First-principles data

We ran r2SCAN+rVV10 on an O atom (bonded to C and Ge; one of 4 alike) of gaseous tetramethoxygermane (Ge(OMe)4) (free molecule) and found that its O-C bond distance is 1.43 Å and its O-Ge bond distance is 1.75 Å. We ran r2SCAN+rVV10 on an O atom (bonded to C, and to W of the surface) of intact adsorbed tricarbonyl(2,3-dimethylbutadiene)ruthenium on pristine W(110) (adsorption density 0.88 nm⁻²) (remark: at best metastable, as a reacted form is lower) and found that its O-C bond distance is 1.28 Å, its adsorbate–surface O–W bond length is 2.14 Å and its height h above the top non-H atom of the adsorbate-free slab is 2.2 Å. We ran r2SCAN+rVV10 on an O atom (in CO2; bonded to C) of reacted CO2 (inserted into a surface Si-Si bond) on Si(100)-(2×1), with one OH and one H on each dimer, and every OH on the same side of the row (coverage 0.85 per nm²) (remark: other products may be lower) and found that its O-C bond distance is 1.21 Å and its height h above the top non-H atom of the adsorbate-free slab is 0.4 Å. We ran r²SCAN on the C(N)–Oᵢ complex in beta-Si₃N₄ (charge state +2, C1 symmetry) and found that its O–C bond length at the defect is 1.380 Å and its total spin magnetic moment is 1 Bohr magnetons. When an O atom (bonded to C, and to 2 Al and Ru of the surface) of intact adsorbed acetone on bare RuAl(110) surface (adsorption density 1.00 nm⁻²) is calculated with r2SCAN+rVV10, the O-C bond distance is 1.41 Å, the adsorbate–surface O–Al bond length is 2.05 Å, the adsorbate–surface O–Ru bond length is 2.17 Å and the height h above the top non-H atom of the adsorbate-free slab is 1.4 Å. We ran HSE06 at r2SCAN's lattice on P on Si's site next to interstitial O in 4H-SiC [P63mc] (4H polytype, charge +1, C1 symmetry) (remark: the defect has a further local mode, which wasn't calculated) and found that its O–C bond length at the defect is 1.385 Å and its average P–C bond length over 4 bonds to the defect P is 1.801 Å. When an O atom (bonded to C and Hf; accepting an H bond from O; one of 4 alike) of intact adsorbed Hf(OMe)4 on TiN(111) with a complete O monolayer at the would-be N positions and 1/3 ML of H bound to O (adsorption density 1.08 nm⁻²) is calculated with r2SCAN+rVV10 (remark: an idealized termination), the O-C bond distance is 1.41 Å, the O-Hf bond distance is 2.01 Å, the H-bond distance as acceptor, measured to the H on the donor O is 1.44 Å and the height h above the top non-H atom of the adsorbate-free slab is 2.2 Å. We ran r2SCAN+rVV10 on an O atom (bonded to C; one of 3 alike) of intact adsorbed W(CO)6 on pristine Mo(110) (adsorption density 0.89 nm⁻²) (remark: partly dissociated, with a bond stretched by over 18%) and found that its O-C bond distance is 1.14 Å and its height h above the top non-H atom of the adsorbate-free slab is 4.3 Å. We ran r2SCAN+rVV10 on an O atom (in C7H7O; bonded to C, and to Si of the surface) of reacted benzaldehyde (turned into C7H7O (with H from the slab, on Si)) on Si₀.₅Ge₀.₅(100)-(2×1) with the dangling bond of every dimer atom saturated by one H (adsorption density 0.82 nm⁻²) (remark: one random arrangement of the alloy; other products may be lower) and found that its O-C bond distance is 1.42 Å, its adsorbate–surface O–Si bond length is 1.65 Å and its height h above the top non-H atom of the adsorbate-free slab is 1.5 Å. We ran r2SCAN+rVV10 on an O atom (in C4H8O; bonded to C, and to Si of the surface) of reacted butanal (inserted into a surface Si-O bond) on amorphous SiO2 with 4.1 F per nm² (coverage 0.69 per nm²) (remark: one small patch, and a learned potential made the glass; the surface is metastable, as it has a lower form; other products may be lower) and found that its O-C bond distance is 1.41 Å, its adsorbate–surface O–Si bond length is 1.60 Å and its height h above the top non-H atom of the adsorbate-free slab is -1.2 Å. We ran r2SCAN+rVV10 on an O atom (bonded to C; one of 2 alike) of intact adsorbed CoCp(CO)2 on pristine (010) facet of Pnma NiSi (smallest lattice constant b) (adsorption density 0.89 nm⁻²) (remark: the thin slab distorts; the surface is metastable, as it has a lower form; partly dissociated, with a bond stretched by over 18%; a bond of the surface opens) and found that its O-C bond distance is 1.18 Å and its height h above the top non-H atom of the adsorbate-free slab is 2.6 Å. We ran r2SCAN+rVV10 on an O atom (in C9H21HfO3; bonded to C and Hf) of the adsorbed product of the step O-H* + Hf(OiPr)4 → O-Hf(OiPr)3* + iPrOH on hydroxylated m-HfO₂(1̄11) with terminal and bridging OH coverages of 2.3 and 2.3 nm⁻² (adsorption density 0.76 nm⁻²) (remark: the product may have lower forms) and found that its O-C bond distance is 1.41 Å, its O-Hf bond distance is 1.94 Å and its height h above the top non-H atom of the adsorbate-free slab is 2.7 Å. When an O atom (bonded to C, and to Ti of the surface) of intact adsorbed HCOOH on TiO₂(101) (anatase, clean surface) (adsorption density 0.86 nm⁻²) is calculated with r2SCAN+rVV10, the O-C bond distance is 1.23 Å, the adsorbate–surface O–Ti bond length is 2.12 Å and the height h above the top non-H atom of the adsorbate-free slab is 1.3 Å. When an O atom (in C2CoNO3; bonded to C; one of 2 alike) of reacted Co(CO)3(NO) (split into C2CoNO3 (on Rh) and CO (on Rh)) on pristine Rh(111) (adsorption density 1.01 nm⁻²) is calculated with r2SCAN+rVV10 (remark: other products may be lower), the O-C bond distance is 1.17 Å and the height h above the top non-H atom of the adsorbate-free slab is 3.0 Å. When an O atom (in CH3O; bonded to C, and to Al of the surface) of reacted MeOH (split into CH3O (on Al) and H (on N)) on bare AlN(101̄0) surface (adsorption density 1.08 nm⁻²) is calculated with r2SCAN+rVV10 (remark: other products may be lower), the O-C bond distance is 1.40 Å, the adsorbate–surface O–Al bond length is 1.71 Å and the height h above the top non-H atom of the adsorbate-free slab is 1.8 Å. We ran r2SCAN+rVV10 on an O atom (in C4H10AlO; bonded to C and Al; accepting an H bond from O) of the adsorbed product of the step O-H* + AlMe2(OiPr) → O-AlMe(OiPr)* + CH4 on hydroxylated α-Al₂O₃ (0001) facet with bridge-bonded OH at a surface concentration of 15.3/nm² (adsorption density 0.73 nm⁻²) (remark: the product may have lower forms) and found that its O-C bond distance is 1.41 Å, its O-Al bond distance is 1.80 Å, its H-bond distance as acceptor, measured to the H on the donor O is 1.64 Å and its height h above the top non-H atom of the adsorbate-free slab is 2.1 Å. When an O atom (bonded to C; one of 10 alike) of gaseous dimanganese decacarbonyl (Mn2(CO)10) (free molecule) is calculated with r2SCAN+rVV10, the O-C bond distance is 1.14 Å. When an O atom (bonded to C and In) of gaseous isopropoxodimethylindium (InMe2(OiPr)) (isolated molecule) is calculated with r2SCAN+rVV10, the O-C bond distance is 1.41 Å and the O-In bond distance is 2.02 Å. We ran r2SCAN+rVV10 on an O atom (bonded to C and Si, and to Si of the surface) of intact adsorbed SiMe3(OMe) on adsorbate-free (111) surface of CoSi₂ with Si/Co/Si as its top three atomic layers (adsorption density 0.91 nm⁻²) and found that its O-C bond distance is 1.46 Å, its O-Si bond distance is 1.76 Å, its adsorbate–surface O–Si bond length is 1.95 Å and its height h above the top non-H atom of the adsorbate-free slab is 2.0 Å. When an O atom (in C8H10O2Ru; bonded to C; one of 2 alike) of the adsorbed product of the step Ru(dmbd)(CO)3 → Ru(dmbd)(CO)2* + CO* (dmbd = 2,3-dimethylbutadiene) on pristine Al(111) (adsorption density 0.91 nm⁻²) is calculated with r2SCAN+rVV10 (remark: the product may have lower forms), the O-C bond distance is 1.16 Å and the height h above the top non-H atom of the adsorbate-free slab is 3.2 Å. When an O atom (in C3H2CoNO4; bonded to C; one of 3 alike) of reacted Co(CO)3(NO) (turned into C3HCoNO4 (with H from the slab, on H and Ru)) on Ru(0001) fully covered with fcc-site H (adsorption density 0.99 nm⁻²) is calculated with r2SCAN+rVV10 (remark: other products may be lower), the O-C bond distance is 1.14 Å and the height h above the top non-H atom of the adsorbate-free slab is 4.1 Å. We ran r2SCAN+rVV10 on an O atom (in CHO2; bonded to C, and to Ta of the surface; one of 2 alike) of reacted HCOOH (split into CHO2 (on Ta) and H (on N)) on clean, distorted cubic TaN(100) surface (adsorption density 0.65 nm⁻²) (remark: the thin slab distorts; the surface is metastable, as it has a lower form; other products may be lower) and found that its O-C bond distance is 1.26 Å, its adsorbate–surface O–Ta bond length is 2.15 Å and its height h above the top non-H atom of the adsorbate-free slab is 1.5 Å.